| compound | space group | system | functional | remark | result |
|---|---|---|---|---|---|
| tetragonal Co2 Si1 Zn1 (110) | P4/mmm | 7.6 Å thin film | r2SCAN | - | density of electronic states g(E) within roughly 0.2 eV on either side of the Fermi level 0.756 states/eV per atom |
| germanium monotelluride (GeTe) | - | V$_\text{Ge}$[0] in a sheet, supercell of 36 atoms, under germanium-rich conditions | LDA | doubtful: it includes the strain energy of another functional's geometry | defect formation enthalpy ΔH$_f$ 1.33 eV |
| orthorhombic germanium(II) oxide (GeO) | Pmn2$_1$ | atomically thin sheet, number of layers: 1 | SevenNet-0 (machine-learned potential) | doubtful: it includes the strain energy of another functional's geometry | enthalpy of formation -1.20 eV/atom |
| HfFe6Ga6 | Immm | neutral Fe vacancy (site 2 of 2), 26-atom cell, from the pure elements | SevenNet-0 (machine-learned potential) | - | defect formation enthalpy ΔH$_f$ 1.03 eV |
| tetragonal Au1 Be12 | I4/mmm | In$_\text{Au}$, 1/4 substitution | optB86b-vdW | - | density of electronic states g(E) within roughly 0.4 eV on either side of the Fermi level 0.253 states/eV per atom |
| Ga2 S2 Te1 | - | As$_\text{Te}$ in a sheet, 1/12 substitution | PBEsol | - | work function φ 5.30 eV |
| tetragonal Cu5 La1 Y4 | P4/mmm | - | r2SCAN | - | unit cell dimension a 3.496 angstrom; unit-cell edge length c 17.52 angstrom |
| ordered Sn$_{0.5}$Ge$_{0.5}$Se$_2$ | - | Sb$_\text{Sn}$ in a sheet, with 25% antimony | PBEsol | - | work function φ 5.43 eV |
| hexagonal Al1 Si1 Y1 (10-10) | P-62m | 6.0 Å thin film | PBEsol | - | density of electronic states g(E) within roughly 0.2 eV on either side of the Fermi level 0.409 states/eV per atom |
| orthorhombic ordered Mg$_{0.125}$Cd$_{0.125}$Hg$_{0.75}$Se | Amm2 | V$_\text{Se}$[0] (next to 1 Cd and 3 Hg), 32-atom supercell, referenced to the pure elements | r2SCAN | - | defect formation enthalpy ΔH$_f$ 1.53 eV |
| HfNiSi3 | Cmmm | - | PBEsol | - | Debye temperature derived from elastic moduli 488.8 K |
| BaZnGa2Al | I-4m2 | neutral Ba vacancy, 25-atom cell | SOGGA | - | density of electronic states g(E) within roughly 0.4 eV on either side of the Fermi level 0.390 states/eV per atom |
| triclinic ordered CuZn$_{0.5}$Cd$_{0.5}$GaS$_3$ | P1 | - | PBEsol | - | calculated bandgap energy 0.45 eV |
| orthorhombic Ga4 In1 La2 Pd3 | C222 | Pb$_\text{Ga}$ (site 1 of 3), 1/12 substitution | LDA | - | density of electronic states g(E) within roughly 0.4 eV on either side of the Fermi level 0.560 states/eV per atom |
| orthorhombic Au2 Mn1 Sn6 (110) | Immm | 11.1 Å thin film | PBEsol | - | magnetic moment 0.29 Bohr magnetons per atom |
| monoclinic ordered Cd$_{1.5}$Zn$_{0.5}$SnO$_4$ | Pm | Zn$_\text{Sn}$[0] (site 2 of 2), 28 atoms per supercell | r2SCAN | - | average outward relaxation of the first-neighbor shell around the defect -0.021 angstrom; maximum host-atom displacement 0.055 angstrom |